With GW (G0W0@HSE06), we obtain for Ge2H6O2S [Cmcm] (-2.25% uniaxial strain along [010], other dimensions held) a theoretical band gap of 5.61 eV.
Calculations on monoclinic Sr2CaMgCu4Sb4 [No. 12] with hybrid DFT (HSE06) yield a theoretical band gap of 0.00 eV.